fluorinated monoclinic HfO$_2$($\bar{1}$11) with 18.3 × 10¹⁴ F atoms/cm², one impact of a neutral 25 eV He atom, incident at 90° to the surface plane, undeflected path 1.14 Å from F and 1.30 Å from Hf, respectively 1.0 Å above and 0.5 Å below the highest host atom, depth positive below that atom, target temperature 0 K
functional: r2SCAN molecular dynamics
remark: the slab is thin for this impact; one trajectory, not a mean
depth of the projectile at t = 312.8 fs: 5.45 Å